Computed values

According to DFT (PBEsol), NbPbSr₂O₆ (I4/m, No. 87) (remark: doubtful: it includes the strain energy of another functional's geometry) has an energy of formation of -2.48 eV/atom.